Calculations on the (Al_Hf–Al_Hf) defect complex in m-HfO2 (charge -1, spin 1/2, about C1 symmetry, nucleus: O with 1 Al at 1.92 Å and 1 Hf at 2.18 Å, with the most spin) with DD-PBE0 on HSE06 geometries (remark: this charge is never the stable one) yield a ¹⁷O isotropic hyperfine coupling constant of -56.9 MHz, a ¹⁷O dipolar hyperfine coupling T (A∥ = a_iso + 2T) of -113 MHz, an oxygen-17 quadrupole coupling constant (QCC) of -12.5 MHz and an integrated spin magnetization in the atom's Voronoi volume of 0.737 electrons.

With HSE06, we obtain for the (Cu_i–La_Al) defect complex in sapphire (Al2O3) (charge +3, spin 1, about C1 symmetry, nucleus: O with 1 Cu at 1.91 Å and 4 Al at 1.95 to 2.11 Å, 1.91 Å from the atom with the most spin) a ¹⁷O isotropic hyperfine coupling constant of -19.0 MHz, a ¹⁷O dipolar hyperfine coupling T (A∥ = a_iso + 2T) of -15.7 MHz, an oxygen-17 quadrupole coupling constant (QCC) of -3.71 MHz, an EFG asymmetry parameter η of 0.81, an integrated spin magnetization in the atom's Voronoi volume of 0.167 electrons and a net s-electron spin within the atom's projector augmented-wave sphere of 0.006 electrons.

With DD-PBE0 on HSE06 geometries, we obtain for F on O's site next to Ga on Zr's site in monoclinic ZrO2 in P21/c (charge -1, spin 1/2, on the O site with 3 Zr at a mean 2.09 Å, about C1 symmetry, nucleus: O with 3 Zr at 2.10 to 2.20 Å and 1 Ga at 2.27 Å, 2.27 Å from the atom with the most spin) (remark: this charge is never the stable one) a ¹⁷O isotropic hyperfine coupling constant of -84.2 MHz, a ¹⁷O dipolar hyperfine coupling T (A∥ = a_iso + 2T) of -6.19 MHz and an integrated spin magnetization in the atom's Voronoi volume of 0.061 electrons.

With HSE06, we obtain for the (Sc_Hf–Al_Zr) defect complex in ordered Hf0.5Zr0.5O2 in Pc (polar orthorhombic phase, Hf and Zr in alternate (001) planes, charge -1, spin 1/2, about C1 symmetry, nucleus: O with 1 Al at 1.98 Å, 1 Zr at 2.04 Å and 1 Hf at 2.13 Å, 2.5 Å from the atom with the most spin) (remark: this charge is never the stable one) a ¹⁷O isotropic hyperfine coupling constant of -15.2 MHz, a ¹⁷O dipolar hyperfine coupling T (A∥ = a_iso + 2T) of -12.1 MHz, an oxygen-17 quadrupole coupling constant (QCC) of -1.43 MHz, an EFG asymmetry parameter η of 0.66, an integrated spin magnetization in the atom's Voronoi volume of 0.068 electrons and a net s-electron spin within the atom's projector augmented-wave sphere of 0.002 electrons.